| crystal | symmetry | functional | remark | energy of mixing from Na2SnF6 and Na2SnCl6 in the P-31m structure [meV/atom] |
|---|---|---|---|---|
| Na2SnCl5F | #8 | HSE06 | doubtful: the cell and its end members may not have kept one structure | 8.912 |